Simulation summary

compound & system & theory & remark & result \\
\hline
unsupported 5-cation-layer (111) slab cleaved from ferroelectric o-HfO$_{2}$ (Pca21) & polar axis c, with 4 × (O replaced by 2 F) on each face per 45 Å² cell & PBEsol on r2SCAN+rVV10 geometries & not checked against measurements & energy of the uncleaved crystal above the bulk monoclinic phase (space group P21/c) 60.0 meV per cation; vacuum level difference between the polar faces (positive minus negative) -1.24 eV \\
unsupported 6-cation-layer (001) slab cleaved from ferroelectric o-Hf$_{0.5}$Zr$_{0.5}$O$_{2}$ (Pca21) & polar axis c, Hf and Zr in alternate planes, with 1 × (3 O replaced by 2 N) on each face per 26 Å² cell, faces named by its polarization as cut & HSE06 on r2SCAN+rVV10 geometries & not checked against measurements & energy of the uncleaved crystal above the bulk monoclinic phase (space group P21/c) 67.1 meV per cation \\
unsupported 5-cation-layer (111) slab cleaved from ferroelectric o-ZrO$_{2}$ (Pca21) & polar axis c, 1×2 cell, with 1 × (OH⁻ added on the positive face and H⁺ added on the negative face) per 92 Å² cell & PBEsol on r2SCAN+rVV10 geometries & not checked against measurements & energy of the uncleaved crystal above the bulk monoclinic phase (space group P21/c) 52.3 meV per cation \\